Calculated properties

Formula & Space group & System & Method & Remark & Result & experiment \\
\hline
SrPbTe2 & P4/mmm & on the lattice of CaPbTe2 & optB88-vdW & - & VRH shear modulus G 24.09 GPa; Young's modulus (Voigt–Reuss–Hill average) 62.50 GPa; elastic constant C$_{11}$ 85.38 GPa; elastic constant C$_{12}$ 56.37 GPa; elastic constant C$_{13}$ 12.37 GPa & - \\
FePd2 & Pnma & - & optB88-vdW & - & computed bandgap energy 0.00 eV & - \\
Ti5NbRu6 & Immm & - & PET-OMAD-S (machine-learned potential) & - & B$_0$ 212 GPa & - \\
B2 cobalt monosilicide & - & ε_[001] = -0.8%, uniaxial & r2SCAN & - & average volume per atom 10.5 Å^3/atom & - \\
Cr$_2$AuSe$_4$ & Fd$\bar{3}$m & - & LDA & - & N(E) within ~0.4 eV of E$_F$ 0.408 states/eV per atom; spin polarization near E$_F$ 61.06 %; maximum local spin moment 2.658 Bohr magnetons & - \\
Ca2LaTaO6 & P21/c & - & WC & - & electron effective mass m* 1.08 mₑ & - \\
C$_{31}$H$_{19}$N$_3$ & Cc & biaxial ε$_∥$ = -1.5%, (001) plane & rVV10 & - & computed bandgap energy 2.23 eV & - \\
Hf4Si2AsS & P-6m2 & - & revTPSS & doubtful & n(589 nm) 3.024; k at 589 nm 2.951 & - \\
Au$_8$Cd$_3$ & C2/m & at the lattice parameters of Au$_8$Ag$_3$ & r2SCAN & - & computed bandgap energy 0.00 eV & - \\
Co5Ga4Al & P4/mmm & -0.75% uniaxial strain along [110] & HSE06 & - & average volume per atom 11.3 Å^3/atom & - \\
N & P21 & at 1 GPa & r²SCAN+D3(BJ) & - & cell length a 3.372 angstrom; lattice constant b 6.228 angstrom; unit cell dimension c 3.486 angstrom; D$_{calc}$ 1.373 g/cm3; mean nearest-neighbor separation 1.106 angstrom; shortest N–X distance (X in the first shell) 1.106 angstrom & N (solid) at ambient pressure: density 1.03 g/cm³ (solidified gas) \\
Hf$_2$MoAs$_6$ & C222 & at the lattice parameters of Nb$_2$MoAs$_6$ & mBEEF & - & N(E) within ~0.2 eV of E$_F$ 0.601 states/eV per atom & - \\
niobium trisulphide-I & - & biaxial ε$_∥$ = -1.6%, (001) plane & HSE06+D3 & - & d$_{max}$ from S to its first coordination shell 2.617 angstrom; perpendicular strain ε$_⊥$ along the (001) normal 0.993 % & - \\
AuO$_2$F & C222$_1$ & - & HSE06+D3(BJ) & - & computed direct band gap 2.206 eV & - \\
Al2TeSe & P-6m2 & - & MACE-MPA-0+D3(BJ) (machine-learned potential) & - & min. optical phonon freq. at Γ (imag. as negative) 23.06 1/cm & - \\
ordered Y$_3$Au$_2$Al$_{0.5}$Ga$_{0.5}$ & Pmmm & - & HISS & - & computed bandgap energy 0.00 eV & - \\
FeMnCo$_2$Pt$_8$ & P$\bar{3}$1m & - & MACE-MPA-0 (machine-learned potential) & - & elastic constant C$_{44}$ 59.73 GPa; isotropic Poisson ratio (VRH) 0.359; longitudinal wave velocity of the polycrystalline aggregate 4.420 km s⁻¹; polycrystalline transverse sound velocity 2.074 km s⁻¹; Debye characteristic temperature from elastic data 284.1 K & - \\
BeHg$_3$S$_2$Se$_2$ & R3m & - & r2SCAN & - & D$_{calc}$ 7.001 g/cm3; mean nearest-neighbor separation 2.427 angstrom; cell length a 4.065 angstrom; unit cell dimension c 41.41 angstrom; ⟨d⟩ from the Hg site to its 4 NNs 2.597 angstrom & - \\
scandium monosilicate (Sc$_2$SiO$_5$) & Pnma & - & MACE-MPA-0 (machine-learned potential) & - & formation energy -3.41 eV per atom & - \\
Pb$_4$Sn$_3$Se$_7$ & R3m & - & r2SCAN & - & computed direct band gap 0.151 eV & - \\
monoclinic wolframite-type copper(II) tungstate & - & - & HSE12 & not the ground state & net magnetization 0.17 μB/atom & - \\
MgPtNiIn & F-43m & at 8 GPa & revTPSS & - & N(E) within ~0.2 eV of E$_F$ 0.491 states/eV per atom; average v$_F$ 6.882 10⁵ m/s & - \\
Be3Zn3S4Te2 & P3m1 & -1.5% biaxial strain in the (0001) plane & HSE06 & - & perpendicular strain ε$_⊥$ along the (0001) normal 0.711 % & - \\
D019 MoCo$_3$ & - & under uniaxial strain of -3% in the [1$\bar{1}$00] direction, other dimensions fixed & SevenNet-0 (machine-learned potential) & - & energy difference ΔE with respect to the unstrained lattice 13.56 meV per atom; uniaxial stress (tension positive) -13.06 GPa & - \\